[r2SCAN meta-GGA] Y3CSb (space group Cmcm): V_zz(C) = -0.35 ×10²¹ V/m², carbon electric field gradient (EFG) asymmetry parameter = 0.09, V_zz(Sb) = -9.14 ×10²¹ V/m², antimony electric field gradient (EFG) asymmetry parameter = 0.27, Sb quadrupolar coupling constant C_Q (absolute value) = 120 MHz, frequency of the uppermost Sb NQR line = 35.5 MHz
[r2SCAN meta-GGA] AuSc₃Zn₂ (space group P3̄m1): V_zz(Zn) = 0.04 ×10²¹ V/m²
[r²SCAN+rVV10] Sr11CaSb9 (space group Iba2): V_zz(Ca) = -1.98 ×10²¹ V/m², calcium electric field gradient (EFG) asymmetry parameter = 0.14, Ca quadrupolar coupling constant C_Q (absolute value) = 1.96 MHz, frequency of the uppermost Ca NQR line = 0.419 MHz
[r2SCAN meta-GGA] Cu₂Ir₃Sr (space group P6/mmm): V_zz(Sr) = 0.38 ×10²¹ V/m², strontium electric field gradient (EFG) asymmetry parameter = 0.00, Sr quadrupolar coupling constant C_Q (absolute value) = 2.79 MHz, frequency of the uppermost Sr NQR line = 0.464 MHz, V_zz(Cu) = -4.47 ×10²¹ V/m², copper electric field gradient (EFG) asymmetry parameter = 0.00
[r²SCAN+rVV10] BaRbSe₄V (space group P2₁/m): V_zz(Rb) = -1.35 ×10²¹ V/m², rubidium electric field gradient (EFG) asymmetry parameter = 0.80, Rb quadrupolar coupling constant C_Q (absolute value) = 4.34 MHz, frequency of the uppermost Rb NQR line = 2.39 MHz, V_zz(Ba) = 5.90 ×10²¹ V/m², barium electric field gradient (EFG) asymmetry parameter = 0.99
[r²SCAN+U+rVV10] Br₂Cl₆K₃W (space group C2/m): V_zz(W) = 29.4 ×10²¹ V/m², tungsten electric field gradient (EFG) asymmetry parameter = 0.57, V_zz(Br) = 4.02 ×10²¹ V/m², bromine electric field gradient (EFG) asymmetry parameter = 0.06, Br quadrupolar coupling constant C_Q (absolute value) = 30.0 MHz, frequency of the uppermost Br NQR line = 15.0 MHz
[r²SCAN+rVV10] Ba₃Sb₂ (space group P3̄m1): V_zz(Sb) = -0.54 ×10²¹ V/m², antimony electric field gradient (EFG) asymmetry parameter = 0.00, Sb quadrupolar coupling constant C_Q (absolute value) = 7.11 MHz, frequency of the uppermost Sb NQR line = 2.13 MHz
[r²SCAN+rVV10] C₁₁H₁₂Cl₂N₆O (space group P1̄): V_zz(O) = -13.6 ×10²¹ V/m², oxygen electric field gradient (EFG) asymmetry parameter = 0.57, O quadrupolar coupling constant C_Q (absolute value) = 8.39 MHz, frequency of the uppermost O NQR line = 2.38 MHz
[r2SCAN meta-GGA] Na3SbO4 (space group P2/c): V_zz(Sb) = 8.72 ×10²¹ V/m², antimony electric field gradient (EFG) asymmetry parameter = 0.50, Sb quadrupolar coupling constant C_Q (absolute value) = 114 MHz, frequency of the uppermost Sb NQR line = 32.9 MHz
[r2SCAN meta-GGA] MnN (space group P6₃/mmc): V_zz(Mn) = -2.31 ×10²¹ V/m², manganese electric field gradient (EFG) asymmetry parameter = 0.02, Mn quadrupolar coupling constant C_Q (absolute value) = 18.4 MHz, frequency of the uppermost Mn NQR line = 5.52 MHz, V_zz(N) = -1.41 ×10²¹ V/m², nitrogen electric field gradient (EFG) asymmetry parameter = 0.97
[r²SCAN+rVV10] K₃Po₄Ta (space group I4̄3m): V_zz(K) = -1.78 ×10²¹ V/m², potassium electric field gradient (EFG) asymmetry parameter = 0.00, K quadrupolar coupling constant C_Q (absolute value) = 2.60 MHz, frequency of the uppermost K NQR line = 1.30 MHz, V_zz(Ta) = 0.00 ×10²¹ V/m², V_zz(Po) = 9.46 ×10²¹ V/m²
[r²SCAN+rVV10] RbScIn2Br6 (space group R-3): V_zz(Rb) = 3.95 ×10²¹ V/m², rubidium electric field gradient (EFG) asymmetry parameter = 0.00, Rb quadrupolar coupling constant C_Q (absolute value) = 12.7 MHz, frequency of the uppermost Rb NQR line = 6.37 MHz, V_zz(Sc) = -0.116 ×10²¹ V/m², scandium electric field gradient (EFG) asymmetry parameter = 0.00
[r²SCAN+rVV10] Ni₂Se₂TaTe (space group P2₁/m): V_zz(Ta) = -14.6 ×10²¹ V/m², tantalum electric field gradient (EFG) asymmetry parameter = 0.32, Ta quadrupolar coupling constant C_Q (absolute value) = 1117 MHz, frequency of the uppermost Ta NQR line = 237 MHz, V_zz(Te) = -23.6 ×10²¹ V/m², tellurium electric field gradient (EFG) asymmetry parameter = 0.17
[r2SCAN meta-GGA] O₆Rb₂Sr₂Te (space group C2/m): V_zz(Rb) = -10.6 ×10²¹ V/m², rubidium electric field gradient (EFG) asymmetry parameter = 0.22, Rb quadrupolar coupling constant C_Q (absolute value) = 34.4 MHz, frequency of the uppermost Rb NQR line = 17.3 MHz, V_zz(Sr) = 11.0 ×10²¹ V/m², strontium electric field gradient (EFG) asymmetry parameter = 0.27
[r²SCAN+rVV10] C26H20B2Br2N4O4 (space group P-1): V_zz(B) = 3.02 ×10²¹ V/m², boron electric field gradient (EFG) asymmetry parameter = 0.39, B quadrupolar coupling constant C_Q (absolute value) = 2.96 MHz, frequency of the uppermost B NQR line = 1.52 MHz, V_zz(Br) = 70.9 ×10²¹ V/m², bromine electric field gradient (EFG) asymmetry parameter = 0.11
[r2SCAN meta-GGA] MoRh₉Ti₂ (space group P4/mmm): V_zz(Ti) = 0.21 ×10²¹ V/m², titanium electric field gradient (EFG) asymmetry parameter = 0.00, Ti quadrupolar coupling constant C_Q (absolute value) = 1.25 MHz, frequency of the uppermost Ti NQR line = 0.267 MHz
[r2SCAN meta-GGA] CoHf₃S₆ (space group R3̄): V_zz(Co) = 1.36 ×10²¹ V/m², cobalt electric field gradient (EFG) asymmetry parameter = 0.00, Co quadrupolar coupling constant C_Q (absolute value) = 13.8 MHz, frequency of the uppermost Co NQR line = 2.95 MHz, V_zz(S) = 2.90 ×10²¹ V/m², sulfur electric field gradient (EFG) asymmetry parameter = 0.39
[r²SCAN+rVV10] CsRbAgAs (space group P21/m): V_zz(Cs) = -7.39 ×10²¹ V/m², cesium electric field gradient (EFG) asymmetry parameter = 0.27, Cs quadrupolar coupling constant C_Q (absolute value) = 0.613 MHz, frequency of the uppermost Cs NQR line = 0.130 MHz, V_zz(Rb) = -2.29 ×10²¹ V/m², rubidium electric field gradient (EFG) asymmetry parameter = 0.52
[r²SCAN+rVV10] La₂PSb₂Sc₂ (space group I4/mmm): V_zz(La) = -11.7 ×10²¹ V/m², lanthanum electric field gradient (EFG) asymmetry parameter = 0.00, La quadrupolar coupling constant C_Q (absolute value) = 58.3 MHz, frequency of the uppermost La NQR line = 12.5 MHz, V_zz(Sc) = -9.34 ×10²¹ V/m², scandium electric field gradient (EFG) asymmetry parameter = 0.06
[r2SCAN meta-GGA] Ba₂SbSn₃ (space group Fmmm): V_zz(Sb) = -25.1 ×10²¹ V/m², antimony electric field gradient (EFG) asymmetry parameter = 0.05, Sb quadrupolar coupling constant C_Q (absolute value) = 330 MHz, frequency of the uppermost Sb NQR line = 98.8 MHz
[r2SCAN meta-GGA] AgAl2O2(AsO4) (space group C2/c): V_zz(As) = -0.78 ×10²¹ V/m², arsenic electric field gradient (EFG) asymmetry parameter = 0.97, As quadrupolar coupling constant C_Q (absolute value) = 5.85 MHz, frequency of the uppermost As NQR line = 3.35 MHz
[r2SCAN meta-GGA] PtSb₂Ti₆ (space group P6̄2m): V_zz(Sb) = 7.31 ×10²¹ V/m², antimony electric field gradient (EFG) asymmetry parameter = 0.00, Sb quadrupolar coupling constant C_Q (absolute value) = 96.0 MHz, frequency of the uppermost Sb NQR line = 28.8 MHz
[r2SCAN meta-GGA] AsCuZr₂ (space group P2₁/m): V_zz(Cu) = 3.21 ×10²¹ V/m², copper electric field gradient (EFG) asymmetry parameter = 0.64, Cu quadrupolar coupling constant C_Q (absolute value) = 17.1 MHz, frequency of the uppermost Cu NQR line = 9.11 MHz, V_zz(As) = 2.53 ×10²¹ V/m², arsenic electric field gradient (EFG) asymmetry parameter = 0.82
[r2SCAN meta-GGA] Cr₂Se₄Ti (space group C2/m): V_zz(Cr) = -0.69 ×10²¹ V/m², chromium electric field gradient (EFG) asymmetry parameter = 0.11, Cr quadrupolar coupling constant C_Q (absolute value) = 2.49 MHz, frequency of the uppermost Cr NQR line = 1.25 MHz, V_zz(Ti) = -2.63 ×10²¹ V/m², titanium electric field gradient (EFG) asymmetry parameter = 0.87